At the HSE06 level, H interstitial near the nitrided SiO₂–4H-SiC(112̄0) interface (0.2 Å into the 4H-SiC from interface 1, bonded to 1 N at charge +1, bonded to 1 Si at charge -1) (remark: one site in one model; one charge is only metastable; this method missed its lab check) shows a (+1/0) charge transition level above the VBM of 4H-SiC of 4.07 eV, an energy of the 4H-SiC CBM above the +1/0 transition level of -0.93 eV, a (+1/0) charge transition level above the VBM of amorphous SiO₂ of 6.60 eV and a (+1/0) charge transition level below the CBM of amorphous SiO₂ of 0.87 eV.